DFT results

Crystal & System & Theory & Remark & d(C_ads–W_surf), shortest [Å] & d(O_ads–W_surf), shortest [Å] & d(Mo_ads–W_surf), shortest [Å] & Maximum relative elongation of the molecule's C–O bonds on adsorption [%] & Q_Bader(adsorbate) [e] \\
\hline
W(110) + (2×1)-O(3-fold hollow) at θ = 1/2 & Mo(CO)6 adsorbed, 1.13 nm² cell & r²SCAN+rVV10 & a bond of the adsorbed molecule is much longer than in the gas & 2.13 & 2.08 & 3.33 & 23 & -1.21 \\